Computed values

formula & space group & system & method & remark & result \\
\hline
gaseous TiCl2(NMe2)2 & - & name: dichlorobis(dimethylamido)titanium & binary-encounter-Bethe (BEB) theory on Hartree-Fock orbitals with an ωB97M-V threshold & not checked against measurements; Hartree-Fock's electronic state may differ from DFT's & total cross section for ionization by electron impact at 10 eV 0.218 Å²; total cross section for ionization by electron impact at 12 eV 0.722 Å²; total cross section for ionization by electron impact at 15 eV 2.85 Å²; total cross section for ionization by electron impact at 20 eV 8.05 Å²; total cross section for ionization by electron impact at 30 eV 15.8 Å²; total cross section for ionization by electron impact at 50 eV 22.5 Å² \\
zinc-blende InP & F-43m & I on P's site, charge +2, no free-carrier scattering, 1e20 defects/cm³, 300 K, relaxation-time approximation & PBEsol (partly with r2SCAN force constants) + T-matrix and Boltzmann transport & the same calculation in r2SCAN missed its lab check on dopants that give free carriers; the defect's scattering is probably a little low & upper cutoff frequency for 50% of the cumulative phonon thermal conductivity 0.85 THz; phonon MFP at 50% thermal conductivity accumulation 560 nm \\
subsurface interstitial F under the Al/Rh-terminated RhAl(110) surface & - & 1.3 F atoms/nm², most stable site 2.15 to 4.3 Å deep & BEEF-vdW on rescaled rev-vdW-DF2 geometries & the same calculation in rev-vdW-DF2 missed its lab check on pure metals & fluorine incorporation energy for μ_F = E(HF) − ½ E(H2) (gas-phase references, negative if exothermic) 3.60 eV \\
SiOCH model surface of methylated a-SiO2 (2.8 Si-CH3/nm², 1.4 OH/nm²) & - & reaction C3H9Si* + H2 → C3H10Si + H* at a full inhibitor layer of (diethylamino)trimethylsilane (bound by SiMe3(NEt2) + H* → SiC3H9* + C4H11N; 0.7 per nm²), at a gas pressure of 10 Pa, in a 1.45 nm² simulation cell & transition-state theory on HSE06-D3(BJ)//r2SCAN+rVV10 & r2SCAN+rVV10 missed its lab check on layers' densities and losses; one patch of a glass that a learned potential made; the slab may have a lower form & log₁₀ of the net reaction rate per surface site (s⁻¹) at 150 °C, side reactions ignored -28.1; log₁₀ of the net reaction rate per surface site (s⁻¹) at 250 °C, side reactions ignored -22.2; log₁₀ of the net reaction rate per surface site (s⁻¹) at 350 °C, side reactions ignored -18.2; log₁₀ of the net reaction rate per surface site (s⁻¹) at 450 °C, side reactions ignored -15.3 \\
splitting of a free HfHF molecule into neutral HfF and H fragments & - & - & CCSD(T)//ωB97X-D3(BJ) & not checked against measurements & bond dissociation energy D_0 2.63 eV \\
monoclinic zirconium oxide & - & S at the O position, O site in a shell of 3 Zr, mean radius 2.09 Å, charge states +5 and +4 with net moments of 1 μB and 0 μB respectively, the +4 state being metastable & r2SCAN & it has rearranged away from the named sites; one charge is never the lowest (negative U); an unsure charge correction; one charge would lose its carrier to a band; the host also self-traps holes; such energies were too low in their lab check & vertical photoionisation energy for hole release from charge state +5 1.01 eV \\
HCO adsorbed on CH-precovered Ir(111) with 5.8 CH per nm² & - & 1.03 nm² surface supercell & optB88-vdW//rev-vdW-DF2 & the same calculation in rev-vdW-DF2 missed its lab check on clean surfaces & E_form (ref. CH4(g), H2O(g), H2(g)) 1.42 eV; change in E_ads with respect to the pristine surface (positive = less strongly bound) 0.32 eV \\
cobalt metal & P63/mmc & loosely packed step along the [1-100] direction on the (0001) facet, non-reconstructed (11-28) vicinal with single-height steps separating terraces of width 4.9 Å, per-step average over the alternating pair & PBEsol & the same calculation in r2SCAN+rVV10 missed its lab check & E_step per period along the step 914 meV; ledge energy per unit length 215.0 meV/Å \\